Computed values

Li3PrSb2 (space group P-3m1) by HSE → thermopower of the undoped material at 300 K assuming DOS-proportional scattering 119 μV/K, thermopower of the undoped material at 600 K assuming DOS-proportional scattering 89 μV/K, thermopower of the undoped material at 900 K assuming DOS-proportional scattering 74 μV/K
Lu4Zr3O12 (space group P1) by r²SCAN (remark: signs depend on the cell's orientation) → piezoelectric modulus d31 0.8 pC/N, piezoelectric modulus d32 -0.6 pC/N, piezoelectric modulus d33 -1.2 pC/N, piezoelectric modulus d34 0.9 pC/N, piezoelectric modulus d35 0.1 pC/N, piezoelectric modulus d36 -0.2 pC/N
Zn3In2Te6 (space group R3), at 300 kelvin by r²SCAN+rVV10 → phonon thermal conductivity (κph) 3.3 W/(m K), lattice contribution to thermal conductivity in the isotopically pure limit 3.4 W/(m K), lattice thermal conductivity including grain-boundary scattering (100 nm grains) 1.7 W/(m K), thermal diffusivity α (lattice only) 2.6 mm²/s, CV/V 1.27 MJ/(m³ K), heat-capacity-weighted phonon–phonon linewidth in per cent of frequency 1.5
orthorhombic indium orthovanadate by r²SCAN → peak center of the strongest Raman line 930 1/cm, strongest Raman peak area as % of total spectral area 33, absolute Raman scattering efficiency of the strongest line 250 ×10⁻⁹ per cm per sr, total Raman scattering efficiency S 780 ×10⁻⁹ per cm per sr, orientationally averaged clamped-ion permittivity 3.86
Hf2N2Se (space group P-3m1), at 300 kelvin by r²SCAN → frequency at 50% cumulative lattice thermal conductivity for 100 nm grains 109 1/cm, frequency at 90% cumulative lattice thermal conductivity for 100 nm grains 196 1/cm
BaSeS3 (space group Pnma) by r²SCAN+rVV10 and r²SCAN → frequency of the most intense IR-active phonon 352 1/cm, maximum IR mode intensity 326 km/mol, sum of IR intensities 1186 km/mol, frequency of the highest polar LO mode 388 1/cm
Ag2GaBO4 (space group I-4) by r²SCAN + SOC (remark: The undoped crystal's own electrons and holes change the coefficient by 10 μV/K or more up to 10¹⁸ per cm³ at 600 K and up to 10¹⁹ at 900 K, and the second set's often at heavier doping and lower temperature too. Those values, of which some even have their sign reversed, hang on the gap, and on giving electrons and holes the same relaxation time. r2SCAN usually makes a gap too narrow. HSE06 gives these bands a gap of 2.03 eV) → intrinsic electrical conductivity divided by the relaxation time at 600 K 0.0036 ×10¹⁸ per Ω m s, intrinsic electrical conductivity divided by the relaxation time at 900 K 0.10 ×10¹⁸ per Ω m s
Ge2SiS6 (space group Ibam) by HSE → clamped-ion dielectric permittivity ε(∞) 5.03, index of refraction 2.24, Δn 0.058, electronic zero-frequency reflectivity R(0) 0.147, clamped-ion polarisability 29.7 Å³ per formula unit
Ba2GaTaO6 (space group Fm-3m) by r²SCAN → mean on-site interatomic force constant (IFC) for Ba 138 N/m, mean on-site interatomic force constant (IFC) for Ga 200 N/m, mean on-site interatomic force constant (IFC) for Ta 482 N/m, mean on-site interatomic force constant (IFC) for O 180 N/m
orthorhombic bismuth triselenide by HSE06 + SOC → undoped Seebeck coefficient at 600 K -367 μV/K, undoped Seebeck coefficient at 900 K -252 μV/K
La3MnFeS7 (space group P63), at 300 K by r²SCAN → 50% thermal conductivity accumulation frequency 35 1/cm, 90% thermal conductivity accumulation frequency 93 1/cm
Ba2CdB6O12 (space group R-3), holes by r²SCAN + SOC → thermopower S with 1e+18 carriers/cm³ at 900 K 811 μV/K, thermopower S with 1e+19 carriers/cm³ at 900 K 613 μV/K, thermopower S with 1e+20 carriers/cm³ at 900 K 414 μV/K, thermopower S with 1e+21 carriers/cm³ at 900 K 215 μV/K
CsCrO3Cl (caesium chlorochromate) (space group Pnma) by r²SCAN → root mean square displacement (RMSD) of Cl along the crystallographic a axis at 298 K 0.222 Å, rms displacement of Cl along the b axis at 298 K 0.190 Å, rms displacement of Cl along c at 298 K 0.158 Å, root mean square displacement (RMSD) of O along the crystallographic a axis at 298 K 0.182 Å, rms displacement of O along the b axis at 298 K 0.196 Å, rms displacement of O along c at 298 K 0.196 Å
RbK2Mn2F7 (space group I4/mmm) by r²SCAN+U and HSE06 → clamped-ion dielectric permittivity ε(∞) 2.11, ionic dielectric constant ε_ion 7.41, index of refraction 1.45, Δn 0.007, electronic zero-frequency reflectivity R(0) 0.034, clamped-ion polarisability 12.4 Å³ per formula unit
Ga2SiS (space group I-42d) by r²SCAN → clamped-ion dielectric permittivity ε(∞) 10.2, ionic dielectric constant ε_ion 3.72, index of refraction 3.20, Δn 0.125, electronic zero-frequency reflectivity R(0) 0.274, clamped-ion polarisability 15.5 Å³ per formula unit
Mn3AlB4 (space group Pmmm) by r²SCAN → rms vibrational amplitude of manganese along a single axis at T = 298 K 0.058 Å, rms vibrational amplitude of aluminum along a single axis at T = 298 K 0.067 Å, rms vibrational amplitude of boron along a single axis at T = 298 K 0.063 Å